DFT results

HSE06 run on CaZnNH in P3m1 finished: calculated VBM–CBM gap = 2.86 eV
HSE06 run on KScTe2 in P63/mmc finished: calculated VBM–CBM gap = 1.57 eV
an independent-particle absorption spectrum (r2SCAN+rVV10, shifted to HSE06's gap) run on NbCl5 in P-1, gap: HSE06, wavelength: 589, thickness: 500 finished: Abbe number V_d = 10.6
PBE run on Hf2MoRe3 in P6_3/mmc finished: G-modulus = 66 GPa, elastic modulus (E) = 181 GPa